Computed values

formula, space group, method, remark, result, observed
NaMnF₄, No. 109, r2SCAN+U, -, spin polarisation of a current along its best direction 0.0 %; largest altermagnetic splitting 0.00 eV; mean altermagnetic splitting 0.000 eV; lead of the best altermagnetic order over the best other -13.0 meV per magnetic atom, -
K₃Bi₈, No. 115, r²SCAN, -, net magnetic moment 0.00 μB per atom, -
K₂PtH₆ (potassium hexahydridoplatinate(IV)), No. 225, derived from r2SCAN and from the RPA on formation and cohesion (on PBE's orbitals), -, correction by the RPA to the formation energy 0.08 eV per atom, -
K₂NaInAs₂, No. 72, r2SCAN+rVV10, -, density 3.53 g/cm³; cohesive energy 2.61 eV/atom, K2NaInAs2 (orthorhombic): density = 3.461 g/cm³ (calculated from X-ray cell)
Ho6Rh2Au, P-6, r²SCAN, 4f levels left out, theoretical band gap 0.00 eV, -
UNb₃B₆, No. 38, PBE, -, density 8.06 g/cm³; energy above competing phases 506 meV/atom; cohesive energy 6.71 eV/atom; states at Fermi level 0.55 per eV per atom, -
RaThF₆, No. 167, r2SCAN+rVV10, -, net magnetic moment 0.00 μB per atom, -
3R-copper(I) gallium oxide, -, r2SCAN+rVV10, -, formation energy -1.55 eV per atom, -